formula, space group, theory, result
Zn2Ge2SbP3, C2, AM05, calculated energy band gap 0.67 eV
Pt3Al2, P6_3/mmc, HSE06 hybrid DFT, "near-Fermi-level density of states (DOS, window half-width ≈ 0.4 eV) 0.169 states/eV per atom"